Calculated properties

Au4Sr3As2 (space group C2/m, monoclinic)
functional: r2SCAN+rVV10
colour CIELAB (L*): 73
colour CIELAB (a*): -2
colour CIELAB (b*): -1
colour CIELAB (C*): 2

C26H20N2O8 (space group P-1, triclinic)
functional: hybrid DFT (HSE06)
calculated least direct gap: 3.71 eV
calculated band gap with spin-orbit coupling: 3.69 eV

AlLa6Ge2 (space group Immm, orthorhombic)
functional: DFT (r2SCAN)
remark: metallic, and in good metals electrons carry most of the heat
bulk over shear modulus: 1.66
longitudinal sound speed: 3.53 km/s
transverse sound speed: 2.04 km/s
mean sound speed: 2.26 km/s
Debye temperature: 214 K
minimum lattice thermal conductivity: 0.43 W/(m K)

OsY2Ba3O9 (space group P-3m1, trigonal)
functional: DFT (r2SCAN)
mean Bader basin volume (Ba): 23.6 Å³
mean Bader basin volume (Y): 11.8 Å³
mean Bader basin volume (Os): 9.9 Å³
mean Bader basin volume (O): 14.1 Å³

post-perovskite PtCaO3
functional: GW (G0W0@r2SCAN)
calculated band gap: 3.04 eV

KPdHfF7 (space group Pnna)
functional: DFT (r2SCAN)
bulk modulus: 44 GPa

La5N4F (space group Immm)
functional: DFT (r2SCAN)
states at the Fermi level: 0.25 per eV per atom

Cm2Rh3Cu (space group R-3m, rhombohedral)
functional: DFT (r2SCAN)
sizes of spin moments (with spin-orbit coupling, Cm): 6.60 μB

CuBaSi2As3 (space group Pnma, orthorhombic)
functional: DFT (r2SCAN)
electron mass (along c): 0.23 m_e
electron mass (along b): 0.32 m_e
electron mass (along a): 0.54 m_e

FeTbC2 (space group Amm2, orthorhombic)
functional: DFT (r2SCAN)
electrons per atom (filled shells, Tb 5d): 2.0
band centre from the Fermi level (filled shells, Tb 5d): -3.56 eV
electrons per atom (filled shells, Fe 3d): 6.6
band centre from the Fermi level (filled shells, Fe 3d): -2.59 eV
electrons per atom (filled shells, C 2p): 3.3
band centre from the Fermi level (filled shells, C 2p): -5.01 eV

MnV3Zr2 (space group R-3m, rhombohedral)
functional: DFT (r2SCAN)
reflectance (450 nm): 55 %
reflectance (550 nm): 60 %
reflectance (633 nm): 65 %
reflectance (650 nm): 65 %

Al6Pt3Ca (space group P2_1/m, monoclinic)
functional: DFT (r2SCAN)
nearest neighbours (Pt–Al): 2.46 Å
nearest neighbours (Ca–Al): 3.06 Å

PaBiLi2O6 (space group R-3, rhombohedral)
functional: DFT (r2SCAN)
volume: 12.5 Å³/atom

C7H6ClNO2 (space group P-1, triclinic)
functional: hybrid DFT (HSE06)
calculated band gap: 4.62 eV

CuSc2InS4 (space group Cmcm)
functional: DFT (r2SCAN)
electron density of states mass: 0.81 m_e
effective density of conduction states at 300 K: 1.8e+19 per cm³
distance to the next conduction band: 0.08 eV
hole mass: 0.51 m_e
hole density of states mass: 0.54 m_e
effective density of valence states at 300 K: 9.9e+18 per cm³

CuBiCsF6 (space group P1, triclinic)
functional: r2SCAN+U
sizes of spin moments (with spin-orbit coupling, Cu): 0.79 μB
net spin moment (with spin-orbit coupling): 1.00 μB per formula unit